{"compound": "Ba5Zn4Al", "space_group": "P4/mmm", "method": "r2SCAN meta-GGA", "Fermi-level DOS projected onto Ba 5d orbitals (per eV per Ba atom)": 0.81, "Fermi-level DOS projected onto Zn 3d orbitals (per eV per Zn atom)": 0.005, "Fermi-level DOS projected onto Al 3p orbitals (per eV per Al atom)": 0.79}
{"compound": "orthorhombic Pd3B", "space_group": "Pnma, #62", "method": "r2SCAN meta-GGA", "Fermi-level DOS projected onto Pd 4d orbitals (per eV per Pd atom)": 0.28, "Fermi-level DOS projected onto B 2p orbitals (per eV per B atom)": 0.27}
{"compound": "Sr3Ga4Sn4", "space_group": "Immm", "method": "r2SCAN meta-GGA", "Fermi-level DOS projected onto Sr 4d orbitals (per eV per Sr atom)": 0.34, "Fermi-level DOS projected onto Ga 4s orbitals (per eV per Ga atom)": 0.065, "Fermi-level DOS projected onto Ga 4p orbitals (per eV per Ga atom)": 0.23, "Fermi-level DOS projected onto Sn 5s orbitals (per eV per Sn atom)": 0.057, "Fermi-level DOS projected onto Sn 5p orbitals (per eV per Sn atom)": 0.22}
{"compound": "tetragonal Zn2NiTi3", "space_group": "P4mm, #99", "method": "r2SCAN meta-GGA", "Fermi-level DOS projected onto Ti 3d orbitals (per eV per Ti atom)": 0.81, "Fermi-level DOS projected onto Ni 3d orbitals (per eV per Ni atom)": 0.30, "Fermi-level DOS projected onto Zn 3d orbitals (per eV per Zn atom)": 0.013}
{"compound": "hexagonal Fe3GeTe2", "space_group": "P6_3/mmc, #194", "method": "r²SCAN+rVV10", "Fermi-level DOS projected onto Fe 3d orbitals (per eV per Fe atom)": 0.36, "Fermi-level DOS projected onto Ge 4s orbitals (per eV per Ge atom)": 0.054, "Fermi-level DOS projected onto Ge 4p orbitals (per eV per Ge atom)": 0.14, "Fermi-level DOS projected onto Te 5s orbitals (per eV per Te atom)": 0.005, "Fermi-level DOS projected onto Te 5p orbitals (per eV per Te atom)": 0.44}
{"compound": "orthorhombic In5Ir2Y", "space_group": "Immm, #71", "method": "r2SCAN meta-GGA", "Fermi-level DOS projected onto Y 4d orbitals (per eV per Y atom)": 0.30, "Fermi-level DOS projected onto Ir 5d orbitals (per eV per Ir atom)": 0.40, "Fermi-level DOS projected onto In 5s orbitals (per eV per In atom)": 0.036, "Fermi-level DOS projected onto In 5p orbitals (per eV per In atom)": 0.26}
{"compound": "hexagonal SnGaNb4C2", "space_group": "P-6m2, #187", "method": "r2SCAN meta-GGA", "Fermi-level DOS projected onto Nb 4d orbitals (per eV per Nb atom)": 0.69, "Fermi-level DOS projected onto Ga 4s orbitals (per eV per Ga atom)": 0.026, "Fermi-level DOS projected onto Ga 4p orbitals (per eV per Ga atom)": 0.16, "Fermi-level DOS projected onto Sn 5s orbitals (per eV per Sn atom)": 0.096, "Fermi-level DOS projected onto Sn 5p orbitals (per eV per Sn atom)": 0.22, "Fermi-level DOS projected onto C 2p orbitals (per eV per C atom)": 0.095}
{"compound": "rhombohedral IrV8Ta3", "space_group": "R3m, #160", "method": "r2SCAN meta-GGA", "Fermi-level DOS projected onto Ta 5d orbitals (per eV per Ta atom)": 0.55, "Fermi-level DOS projected onto V 3d orbitals (per eV per V atom)": 0.67, "Fermi-level DOS projected onto Ir 5d orbitals (per eV per Ir atom)": 0.74}
{"compound": "Zr5Zn2", "space_group": "C2/c", "method": "r2SCAN meta-GGA", "Fermi-level DOS projected onto Zr 4d orbitals (per eV per Zr atom)": 0.78, "Fermi-level DOS projected onto Zn 3d orbitals (per eV per Zn atom)": 0.014}
{"compound": "monoclinic ZnRh5", "space_group": "C2/m, #12", "method": "r2SCAN meta-GGA", "Fermi-level DOS projected onto Rh 4d orbitals (per eV per Rh atom)": 1.36, "Fermi-level DOS projected onto Zn 3d orbitals (per eV per Zn atom)": 0.030}
{"compound": "rhombohedral CuPd2La", "space_group": "R-3m, #166", "method": "r2SCAN meta-GGA", "Fermi-level DOS projected onto La 5d orbitals (per eV per La atom)": 0.71, "Fermi-level DOS projected onto La 4f orbitals (per eV per La atom)": 0.046, "Fermi-level DOS projected onto Pd 4d orbitals (per eV per Pd atom)": 0.13, "Fermi-level DOS projected onto Cu 3d orbitals (per eV per Cu atom)": 0.15}
{"compound": "Sc2ZrN", "space_group": "Immm", "method": "r2SCAN meta-GGA", "Fermi-level DOS projected onto Sc 3d orbitals (per eV per Sc atom)": 0.86, "Fermi-level DOS projected onto Zr 4d orbitals (per eV per Zr atom)": 0.93, "Fermi-level DOS projected onto N 2p orbitals (per eV per N atom)": 0.078}
{"compound": "tetragonal Mg4Sc", "space_group": "I4/mmm, #139", "method": "r2SCAN meta-GGA", "Fermi-level DOS projected onto Sc 3d orbitals (per eV per Sc atom)": 1.28}
{"compound": "tetragonal Rh4CaSi2", "space_group": "P4_2/mnm, #136", "method": "r2SCAN meta-GGA", "Fermi-level DOS projected onto Ca 3d orbitals (per eV per Ca atom)": 0.19, "Fermi-level DOS projected onto Rh 4d orbitals (per eV per Rh atom)": 1.03, "Fermi-level DOS projected onto Si 3p orbitals (per eV per Si atom)": 0.28}
{"compound": "Sc6Te3Se2S", "space_group": "C2/m", "method": "r2SCAN meta-GGA", "Fermi-level DOS projected onto Sc 3d orbitals (per eV per Sc atom)": 0.23, "Fermi-level DOS projected onto Te 5s orbitals (per eV per Te atom)": 0.001, "Fermi-level DOS projected onto Te 5p orbitals (per eV per Te atom)": 0.013, "Fermi-level DOS projected onto Se 4p orbitals (per eV per Se atom)": 0.007, "Fermi-level DOS projected onto S 3p orbitals (per eV per S atom)": 0.003}
{"compound": "orthorhombic Al2Ag9Ba3", "space_group": "Immm, #71", "method": "r2SCAN meta-GGA", "Fermi-level DOS projected onto Ba 5d orbitals (per eV per Ba atom)": 0.69, "Fermi-level DOS projected onto Ag 4d orbitals (per eV per Ag atom)": 0.048, "Fermi-level DOS projected onto Al 3p orbitals (per eV per Al atom)": 0.96}
{"compound": "hexagonal AlLaGe", "space_group": "P6_3/mmc, #194", "method": "r2SCAN meta-GGA", "Fermi-level DOS projected onto La 5d orbitals (per eV per La atom)": 0.32, "Fermi-level DOS projected onto La 4f orbitals (per eV per La atom)": 0.11, "Fermi-level DOS projected onto Al 3p orbitals (per eV per Al atom)": 0.13, "Fermi-level DOS projected onto Ge 4s orbitals (per eV per Ge atom)": 0.055, "Fermi-level DOS projected onto Ge 4p orbitals (per eV per Ge atom)": 0.11}
{"compound": "monoclinic Sn3GaAg", "space_group": "C2/m, #12", "method": "r2SCAN meta-GGA", "Fermi-level DOS projected onto Ag 4d orbitals (per eV per Ag atom)": 0.079, "Fermi-level DOS projected onto Ga 4s orbitals (per eV per Ga atom)": 0.078, "Fermi-level DOS projected onto Ga 4p orbitals (per eV per Ga atom)": 0.29, "Fermi-level DOS projected onto Sn 5s orbitals (per eV per Sn atom)": 0.076, "Fermi-level DOS projected onto Sn 5p orbitals (per eV per Sn atom)": 0.33}
{"compound": "monoclinic CuGe2As3", "space_group": "Cc, #9", "method": "r2SCAN meta-GGA", "Fermi-level DOS projected onto Cu 3d orbitals (per eV per Cu atom)": 0.024, "Fermi-level DOS projected onto Ge 4s orbitals (per eV per Ge atom)": 0.007, "Fermi-level DOS projected onto Ge 4p orbitals (per eV per Ge atom)": 0.009, "Fermi-level DOS projected onto As 4s orbitals (per eV per As atom)": 0.003, "Fermi-level DOS projected onto As 4p orbitals (per eV per As atom)": 0.032}
{"compound": "tetragonal AlMg3", "space_group": "I4/mmm, #139", "method": "r2SCAN meta-GGA", "Fermi-level DOS projected onto Al 3p orbitals (per eV per Al atom)": 0.58}
{"compound": "AgGa5", "space_group": "P4/mmm", "method": "r2SCAN meta-GGA", "Fermi-level DOS projected onto Ag 4d orbitals (per eV per Ag atom)": 0.063, "Fermi-level DOS projected onto Ga 4s orbitals (per eV per Ga atom)": 0.13, "Fermi-level DOS projected onto Ga 4p orbitals (per eV per Ga atom)": 0.27}
{"compound": "TaFe5Al4", "space_group": "P4/mmm", "method": "r2SCAN meta-GGA", "Fermi-level DOS projected onto Ta 5d orbitals (per eV per Ta atom)": 0.27, "Fermi-level DOS projected onto Fe 3d orbitals (per eV per Fe atom)": 0.48, "Fermi-level DOS projected onto Al 3p orbitals (per eV per Al atom)": 0.11}
{"compound": "cubic Co7Hf4Si6", "space_group": "Im-3m, #229", "method": "r2SCAN meta-GGA", "Fermi-level DOS projected onto Hf 5d orbitals (per eV per Hf atom)": 0.33, "Fermi-level DOS projected onto Co 3d orbitals (per eV per Co atom)": 0.55, "Fermi-level DOS projected onto Si 3p orbitals (per eV per Si atom)": 0.086}
{"compound": "tetragonal Au2AgCa2", "space_group": "P4/mbm, #127", "method": "r2SCAN meta-GGA", "Fermi-level DOS projected onto Ca 3d orbitals (per eV per Ca atom)": 0.28, "Fermi-level DOS projected onto Ag 4d orbitals (per eV per Ag atom)": 0.024, "Fermi-level DOS projected onto Au 5d orbitals (per eV per Au atom)": 0.031}
{"compound": "cubic GaZnAgCu", "space_group": "F-43m, #216", "method": "r2SCAN meta-GGA", "Fermi-level DOS projected onto Cu 3d orbitals (per eV per Cu atom)": 0.055, "Fermi-level DOS projected onto Ag 4d orbitals (per eV per Ag atom)": 0.040, "Fermi-level DOS projected onto Zn 3d orbitals (per eV per Zn atom)": 0.005, "Fermi-level DOS projected onto Ga 4s orbitals (per eV per Ga atom)": 0.080, "Fermi-level DOS projected onto Ga 4p orbitals (per eV per Ga atom)": 0.32}
{"compound": "hexagonal Sn3PtPdRhLa3", "space_group": "P-6, #174", "method": "r2SCAN meta-GGA", "Fermi-level DOS projected onto Sn 5p orbitals (per eV per Sn atom)": 0.27}
{"compound": "monoclinic Np3ScNa4N8", "space_group": "C2/m, #12", "method": "r2SCAN meta-GGA", "Fermi-level DOS projected onto Sc 3d orbitals (per eV per Sc atom)": 0.006, "Fermi-level DOS projected onto Np 6d orbitals (per eV per Np atom)": 0.014, "Fermi-level DOS projected onto Np 5f orbitals (per eV per Np atom)": 0.15, "Fermi-level DOS projected onto N 2p orbitals (per eV per N atom)": 0.008}
{"compound": "orthorhombic Al4CoMg", "space_group": "Pmma, #51", "method": "r2SCAN meta-GGA", "Fermi-level DOS projected onto Co 3d orbitals (per eV per Co atom)": 0.42, "Fermi-level DOS projected onto Al 3p orbitals (per eV per Al atom)": 0.18}
{"compound": "hexagonal In3Au2AgY3", "space_group": "P-62m, #189", "method": "r2SCAN meta-GGA", "Fermi-level DOS projected onto Y 4d orbitals (per eV per Y atom)": 0.51, "Fermi-level DOS projected onto Ag 4d orbitals (per eV per Ag atom)": 0.031, "Fermi-level DOS projected onto Au 5d orbitals (per eV per Au atom)": 0.056, "Fermi-level DOS projected onto In 5s orbitals (per eV per In atom)": 0.026, "Fermi-level DOS projected onto In 5p orbitals (per eV per In atom)": 0.27}
{"compound": "tetragonal Rh4ScLa2P3", "space_group": "P-4m2, #115", "method": "r2SCAN meta-GGA", "Fermi-level DOS projected onto La 5d orbitals (per eV per La atom)": 0.71, "Fermi-level DOS projected onto La 4f orbitals (per eV per La atom)": 0.093, "Fermi-level DOS projected onto Sc 3d orbitals (per eV per Sc atom)": 0.69, "Fermi-level DOS projected onto Rh 4d orbitals (per eV per Rh atom)": 0.56, "Fermi-level DOS projected onto P 3p orbitals (per eV per P atom)": 0.30}
{"compound": "La2Ni4InSn3", "space_group": "P-4m2", "method": "r2SCAN meta-GGA", "Fermi-level DOS projected onto La 5d orbitals (per eV per La atom)": 0.84, "Fermi-level DOS projected onto La 4f orbitals (per eV per La atom)": 0.085, "Fermi-level DOS projected onto Ni 3d orbitals (per eV per Ni atom)": 0.69, "Fermi-level DOS projected onto In 5s orbitals (per eV per In atom)": 0.040, "Fermi-level DOS projected onto In 5p orbitals (per eV per In atom)": 0.47, "Fermi-level DOS projected onto Sn 5s orbitals (per eV per Sn atom)": 0.033}
{"compound": "orthorhombic Ga6YCa", "space_group": "Pmm2, #25", "method": "r2SCAN meta-GGA", "Fermi-level DOS projected onto Ca 3d orbitals (per eV per Ca atom)": 0.27, "Fermi-level DOS projected onto Y 4d orbitals (per eV per Y atom)": 0.56, "Fermi-level DOS projected onto Ga 4s orbitals (per eV per Ga atom)": 0.062, "Fermi-level DOS projected onto Ga 4p orbitals (per eV per Ga atom)": 0.24}